{"compound": "Y2GeTe4", "space_group": "C2/m", "method": "r2SCAN+rVV10", "energy separation between the two highest valence bands [eV]": 0.17}
{"compound": "C13H19AlCl2N2", "space_group": "C2/c", "method": "r2SCAN+rVV10", "energy separation between the two highest valence bands [eV]": 0.00}
{"compound": "Na3Bi2ScSe6", "space_group": "C2/m", "method": "r2SCAN+rVV10", "energy separation between the two highest valence bands [eV]": 0.59}
{"compound": "ordered BaBr1.5Cl0.5", "space_group": "P-4m2", "method": "r2SCAN+rVV10", "energy separation between the two highest valence bands [eV]": 0.00}
{"compound": "K3TmSb2O6", "space_group": "P-3m1", "method": "r2SCAN meta-GGA", "energy separation between the two highest valence bands [eV]": 0.57}
{"compound": "Na3LiHf2O6", "space_group": "C2/m", "method": "r2SCAN meta-GGA", "energy separation between the two highest valence bands [eV]": 0.00}
{"compound": "Rb2NbSCl5", "space_group": "I4mm", "method": "r2SCAN+rVV10", "energy separation between the two highest valence bands [eV]": 0.00}
{"compound": "C6H11NO2", "space_group": "P-1", "method": "r2SCAN+rVV10", "energy separation between the two highest valence bands [eV]": 0.01}